Calculated properties

When Mn<sub>3</sub>Se<sub>4</sub> (space group P-1, #2) is calculated with r²SCAN, the shear modulus is 24.1 GPa, the Young's modulus is 61.5 GPa, the Poisson ratio is 0.27, the density is 5.38 g/cm³, the hydrostatic bulk modulus is 40.6 GPa and the universal anisotropy index is 0.85.